First-principles data

r²SCAN+rVV10//rev-vdW-DF2 gives the elementary step RuHCl(CO)3* + * → RuCl(CO)3* + H* on Ru(0001) (remark: the same calculation in rev-vdW-DF2 missed its lab check; a ligand is bound by another atom than usual) an ETS − EIS, with the adsorbed reactant as initial state of 0.36 eV.